Simulation summary

BiSb2Te4 in R-3m by optB86b-vdW => density 6.97 g/cm³, energy above competing phases 57 meV/atom, states at Fermi level 0.49 per eV per atom
cubic perovskite BaRuO3 in Pm-3m by r²SCAN => density 7.35 g/cm³, energy above competing phases 31 meV/atom, cohesive energy 5.39 eV/atom, states at Fermi level 0.25 per eV per atom
B3 BeSe by r²SCAN => density 4.25 g/cm³, energy above competing phases -939 meV/atom, cohesive energy 4.10 eV/atom; vs experimental value: density 4.32 g/cm³, cohesive energy 725 kJ/mol (heats of formation)
Zr2SnC MAX phase by r²SCAN => density 7.19 g/cm³, energy above competing phases -17 meV/atom, cohesive energy 6.44 eV/atom, states at Fermi level 0.39 per eV per atom; vs experimental value: density 7.16 g/cm³ (211 MAX phase, theoretical density from lattice parameters)
Ga4GeSb2S in I-42m, no. 121 by r²SCAN+rVV10 => density 5.18 g/cm³, energy above competing phases 54 meV/atom, cohesive energy 3.34 eV/atom
BaLa8Ir5 in C2/m, no. 12 by r²SCAN => density 7.72 g/cm³, energy above competing phases 6 meV/atom, cohesive energy 5.60 eV/atom, states at Fermi level 0.72 per eV per atom
Ag2HgSnTeSe3 in Cm by r²SCAN => density 6.33 g/cm³, energy above competing phases 12 meV/atom, cohesive energy 2.67 eV/atom
CrSbS3 in Pnma, no. 62 by r²SCAN+rVV10 => density 4.41 g/cm³, energy above competing phases -22 meV/atom, cohesive energy 3.87 eV/atom